B3LYP-D4/C-PCM gives the oxidation of the Si-Si bond in the SiH(OSiH3)(SiH3)-SiH3 cluster (a model for the native oxide of silicon) by H2O2 in the presence of HCl in aqueous medium (3 further explicit waters, etchant at 1 mol/L, its parts already together, one-step oxidation) (remark: this method missed its lab check) a Gibbs energy change at 25 °C on going from the structure at the foot of the ωB97M-V barrier to the one at its top of 110.9 kJ/mol.